Formula	Symmetry	Method	Cell volume per atom [Å³ per atom]
BaCN13Si8Y3	P3	r2SCAN0	11.7